compound  case  functional  remark  +2/+1 CTL referenced to the VBM of amorphous Si3N4 [eV]  +2/0 CTL referenced to the VBM of amorphous Si3N4 [eV]  +1/0 CTL referenced to the VBM of amorphous Si3N4 [eV]
an O vacancy near the interface of SiO2 on Si3N4 (model 2)  2.2 Å into the amorphous SiO2 from interface 1, at a site bonded to 2 Si  DFT (r2SCAN)  one site in one model; one charge is only metastable; the same calculation in HSE06 missed its lab check  -0.32  -0.48  -0.64